Simulation summary

formula, space group, case, theory, remark, result
surface-bound Sc(CH3C(CH2)CH3)I2 on Al3Sc(111) with mixed aluminum–scandium termination, -, -, RPBE//rev-vdW-DF2, the same calculation in rev-vdW-DF2 missed its lab check, "formation energy referenced to solid Sc and gas-phase CH4, HI and H2 -0.82 eV"
gaseous MoOFCl, -, name: chlorofluorooxomolybdenum, ωB97X-D3(BJ), -, Mo-O internuclear distance 1.644 Å; Mo-F internuclear distance 1.873 Å; Mo-Cl internuclear distance 2.271 Å; Cl-Mo-F bond angle 118 deg; Cl-Mo-O bond angle 118 deg; F-Mo-O bond angle 125 deg
"3-atom Ti cluster on CH3-terminated Si(111), with one CH3 per top-layer Si atom", -, unreacted with the surface, DFT (PBEsol), the same calculation in r2SCAN+rVV10 missed its lab check; rests on an intact structure that is metastable against reacting with the surface, energy of the heaped or upright form less the flat-lying form -0.10 eV
CCCHO(ads) on Mo(321), -, -, rev-vdW-DF2, -, "Bader net charge Q_ads -2.06 e; ΔWF on adsorption, 1.11 nm² per adsorbate 0.05 eV; highest unscaled harmonic adsorbate frequency ω_max 3056 1/cm"
a-SiO2 slab with 4.1 surface OH per nm², -, "reaction O-H* + MoO2Cl2 → O-MoO2Cl* + HCl at a full inhibitor layer of methanesulfonic acid (bound by MeSO3H + OH* → CH3SO3* + H2O; 3.4 per nm²), 1.45 nm² cell, gas at 10 Pa", transition-state theory on HSE06-D3(BJ)//r²SCAN+rVV10, not checked against measurements; one patch of a glass that a learned potential made; the slab has a lower form; with estimated vibrations, base-10 logarithm of the unimolecular rate constant from the adsorbed state in s⁻¹ at 400 °C -4.1
gas-phase dissociative electron attachment e⁻ + BMe(NH2)2 → BMe(NH2) + NH2⁻, -, -, ωB97M-V//ωB97X-D3(BJ), not checked against measurements, 0 K thermochemical limit for the reaction 4.85 eV
C-decorated asymmetric Σ75 (3 -4 0)/(2 -11 10) GB (52.2°) in fcc Rh, -, "lowest arrangement found, 1.85 solute atoms per nm²", r2SCAN meta-GGA, not checked against measurements, "segregation energy from its most stable site in bulk Rh, mean per solute atom (negative if bound) -0.78 eV"
"slab model of the monoclinic Hf0.5Zr0.5O2 (-101) surface (P21/c, free-standing, 8 cation layers)", -, "Hf and Zr in alternate planes, with 1 NH3 taken up on each face per 35 Å² cell", r²SCAN+rVV10, not checked against measurements, "surface energy (mean of both faces, relative to the crystal and free NH3 at 0 K) 1.2 J/m²; ΔE vs. bulk m-phase (P21/c) and free NH3 at 0 K 322.0 meV per cation; mean NH3 uptake energy per molecule, relative to the adsorbate-free film (negative if downhill) -1.199 eV"
α-aluminum(III) oxide, R-3c, "Al interstitial (Al_i), charge 0, spin 1/2, about C3 symmetry, nucleus: Al with 3 O at 1.80 Å and 1 Al at 2.24 Å, part of the defect, 2.42 Å from the atom with the most spin", DD-PBE0 on HSE06 geometries, the state is in doubt; the isotropic part lacks core polarization, ²⁷Al isotropic hyperfine coupling constant 398 MHz; axial part b of the aluminum-27 hyperfine interaction (A∥ = A_iso + 2b) 43.7 MHz
zirconium(IV) silicate, I41/amd, Si-site La (La_Si), DD-RSH-CAM, -, La–O nearest-neighbour bond length for charge 0 2.12 Å; magnitude of the La displacement from its lattice site for defect charge 0 0.65 Å; La–O nearest-neighbour bond length for charge -1 2.13 Å; magnitude of the La displacement from its lattice site for defect charge -1 0.73 Å
Cl at the Σ11 (113)[1-10] symmetric tilt grain boundary in fcc Cu, -, "substituting for Cu, 3.14 solute atoms per nm²", LAK + Landauer transport, the same calculation in r2SCAN missed its lab check on pure metals' clean boundaries; may not be converged, ΔRA relative to the clean boundary 0.461 fΩ m²; specific resistance 0.528 fΩ m²; mean probability of electron backscattering at the interface 37.4 %; Landauer–Büttiker conductance per unit area 0.7079 ×10¹⁵ S/m²
aqueous cleavage of the Si-N bond of Si(OH)3-NH2 (a cluster model of silicon nitride) by NH2OH (by its O), -, "3 further explicit waters, etchant at 1 mol/L, associative path", LC-ωPBE-D3(BJ)/SMD//B3LYP-D4, this method missed its lab check; ωB97M-V's Si-N barriers are far below those from measured etch rates, activation free energy at 25 °C (largest rise from the reactants or any earlier minimum) 50.9 kJ mol⁻¹; common logarithm of the transition-state theory (TST) rate per bond per second in 1 molar etchant at 25 °C 3.9
gas-phase negative-ion formation process AsBr + e⁻ → Br + As⁻, -, -, CCSD(T)//ωB97X-D3(BJ), not checked against measurements, 0 K thermochemical limit for the reaction 1.74 eV
the gas-phase dissociative electron attachment e⁻ + ReO3(OMe) → ReO2(OMe) + O⁻, -, -, CCSD(T)//ωB97X-D3(BJ), not checked against measurements; some of this molecule's thresholds have a large triples correction, 0 K thermochemical limit for the reaction 4.44 eV
TiBr2 adsorbed on Si/Ti-terminated C54-TiSi2(131) (axes a < b < c), -, -, rev-vdW-DF2, this method missed its lab check, "ΔE_f (vs. Ti(s), HBr(g), H2(g)) -5.30 eV"
"HfCl4/a-Si3N4 (4.3 NH2 nm⁻², 4.3 NH nm⁻²)", -, "coverage 0.86 per nm², intact", r²SCAN+rVV10, "one small patch, and a learned potential made the glass; the surface is metastable, as it has a lower form", surface deformation energy 0.84 eV; adsorbate deformation energy 2.30 eV; interaction energy of adsorbate and substrate frozen in their adsorbed geometries -5.21 eV; dispersion component of the adsorption energy from the nonlocal correlation functional -0.55 eV; adsorption-induced change in zero-point energy 0.02 eV; highest harmonic ν̃ of the adsorbate 360 1/cm
clean InP(110) surface, -, "reaction AsH2C(CH3)3(g) → AsHC(CH3)3* + H* (dissociative adsorption; AsHC(CH3)3 goes to the In atom and H to the P atom) at two top atoms that surface each other across a trough (bare In and bare P), 1.47 nm² cell", transition-state theory on r²SCAN+rVV10, this method missed its lab check on barriers, base-10 logarithm of the forward reaction rate constant (s⁻¹) from the adsorbed complex at 400 °C 10.3; base-10 logarithm of the forward reaction rate constant (s⁻¹) from the adsorbed complex at 550 °C 10.7; base-10 logarithm of the forward reaction rate constant (s⁻¹) from the adsorbed complex at 700 °C 11.1
the product complex of the gas-phase protolysis Rh(CH2CHCH2)3 + CH3OH → Rh(CH2CHCH2)2(CH3O) + CH3CHCH2, -, singlet, PBE0-D3(BJ)//ωB97X-D3(BJ), not checked against measurements, ΔH(298 K) relative to separated reactants 18.2 kJ mol⁻¹
gaseous GaMe(OMe)2, -, name: dimethoxo(methyl)gallium, ωB97M-V without VV10//ωB97X-D3(BJ), not checked against measurements, mean static electronic polarisability 11.1 Å³
gas-phase reaction SiBr3N(CH3)2 → SiBr2N(CH3)2 + Br, -, -, ωB97M(2)//PBE0-D3(BJ), not checked against measurements, enthalpy of reaction at 298 K 380.6 kJ mol⁻¹
Cl substituting for one Si atom at a depth of 0.5 Å in Si-terminated tetragonal MoSi2(112), -, Cl relaxes off the site, rev-vdW-DF2, -, Cl height above the topmost atoms of the clean surface 0.94 Å; shift of Cl from its lattice site 1.84 Å; d_min(Cl–Si) 2.22 Å; d_min(Cl–Mo) 2.60 Å; partial charge on Cl from Bader analysis -0.68 e; largest shift in a host atom's position 0.28 Å
a-In-Ga-O (cation ratio In:Ga = 1:1), -, "O atom (bonded to 3 In and 1 Ga; 2.68 Å from the defect) at interstitial H (charge +1; as a hydroxyl; nearest metals Ga at 2.3 Å, Ga at 2.3 Å, Ga at 2.5 Å, Ga at 2.9 Å and In at 3.2 Å)", r2SCAN meta-GGA, "not checked against measurements; a learned potential made the glass; without the cell's charged background, about 0.2 eV higher per unit of positive charge; with the core hole its sign may differ", initial-state contribution to the O 1s binding energy shift from the average over O atoms in the defect-free film 0.01 eV; initial-state O 1s core-level binding energy shift relative to the same atom in the defect-free structure 0.08 eV
a shorted capacitor of polar (Pca21) Hf0.5Zr0.5O2 (001) between Hf(0001) electrodes, -, "8 cation planes thick, ordered alloy, hcp Hf strained to fit the film, abrupt single-domain model, polarization counted from cubic fluorite", LDA on r²SCAN+rVV10 geometries, the same calculation in r2SCAN+rVV10 missed its lab check; the electrode is strained by up to 5.1%; includes any change in the interface's bonding, change in the interfacial barrier E_C − E_F on ferroelectric switching (P away from minus toward the electrode) -0.37 eV
dissociation of gaseous Se(NH2) into Se and NH2, -, -, PBE0-D3(BJ)//ωB97X-D3(BJ), not checked against measurements, bond cleavage energy at 0 K 2.80 eV
gas-phase EI fragmentation pathway CHF2Br + e⁻ → CF2Br + H⁺ + 2e⁻, -, -, CCSD(T)//ωB97X-D3(BJ), -, 0 K thermochemical limit for the reaction 17.88 eV
O absorbed interstitially just under the Si-terminated Mo3Si(110) surface, -, "the most weakly bound atom of an adsorbed layer of 4.4 O atoms/nm² (3 per cell), with the others left on the surface, most stable site 2.15 to 4.3 Å deep", rev-vdW-DF2, -, "maximum host displacement Δr_max due to all O atoms in the cell 0.40 Å; host deformation energy E_def (per cell, all O atoms combined) 1.71 eV"
Cu2InLu2, P4/mbm, -, r2SCAN meta-GGA, -, a-axis lattice constant 7.354 Å; c-axis length 3.640 Å
bare Al(111), -, "surface Al atom (bonded to 9 Al, and to Cl of the adsorbate; 0.1 Å above the adsorbate-free surface's top heavy atom; one of 2 alike) beside intact adsorbed BCl3, coverage 0.91 per nm²", r²SCAN ΔSCF on r²SCAN+rVV10 geometries, "its lab check passed, but had no case like this", "binding energy E_b of the aluminum 2p3/2 level with respect to the Fermi energy after calibration to one experimental line 73.01 eV; binding energy offset of the aluminum 2p3/2 photoemission peak from the substrate's own peak 0.36 eV; Al 2p3/2 initial-state shift vs. the substrate line 0.41 eV; Al 2p3/2 XPS shift due to final-state effects, measured from the substrate's own peak -0.05 eV"
the gas-phase dissociative ionization e⁻ + SnH3(OiPr) → SnH3⁺ + OiPr + 2 e⁻, -, -, CCSD(T)//ωB97X-D3(BJ), not checked against measurements, 0 K thermochemical limit for the reaction 11.07 eV
an O vacancy in a stack of amorphous HfO2 between Ru(0001) electrodes, -, "5.2 Å from the electrode's outer plane at interface 2, in the amorphous HfO2, at a site bonded to 3 Hf, 10.5×10¹³ per cm²", r2SCAN meta-GGA, one site in one model, stable charge state for E_F at the electrode Fermi level 2 e; electrons donated by the defect to the electrode (Bader) 0.77; nearest Hf-Hf distance spanning the vacancy 3.41 Å
the gas-phase oxidative addition CuCl + CH4 → CuH(CH3)Cl, -, -, PW6B95-D3(BJ)//ωB97X-D3(BJ), "the same calculation in ωB97M-V missed its lab check on transition metals' reaction enthalpies; a species has a lower, rearranged form", ΔH_rxn at 298 K 257.0 kJ mol⁻¹
the gas-phase protolysis Rh(acac)(cod) + N2H4 → Rh(NH2NH)(cod) + Hacac, -, "Hacac: acetylacetone (enol), acac: acetylacetonate, cod: 1,5-cyclooctadiene", ωB97X-D3(BJ), -, newly formed Rh–N bond distance in product 1 1.99 Å; MBO of the newly formed Rh–N bond in product 1 1.17; q_Hirshfeld(Rh) in product 1 0.28 e; r_H–O (new bond in product 2) 1.01 Å; Mayer bond order (MBO) of the newly formed H–O bond in the second product 0.86